Simulation summary

formula & symmetry & case & method & remark & result \\
\hline
NaPF$_{6}$ & Fm$\bar{3}$m & (001)-oriented surface, 7.8 Å thin film & PBE+D3(BJ) & - & electron affinity 2.34 eV \\
CsCl-type LaZn & Pm$\bar{3}$m & (110)-oriented surface, 10.6 Å thin film & r2SCAN meta-GGA & doubtful: it includes the strain energy of another functional's geometry & surface energy 0.83 J/m2 \\
HfZrO4 & I41/a & (110) surface, 5.4 Å film & DFT (PBEsol) & - & electron affinity 2.43 eV \\
FeAlF$_{5}$ & Immm & (100)-oriented surface, 5.4 Å thin film & DFT (PBEsol) & - & mean distance to the nearest neighbour 1.818 Å; distance between the film's outermost nuclei 4.254 Å; shortest distance between two atoms 1.736 Å \\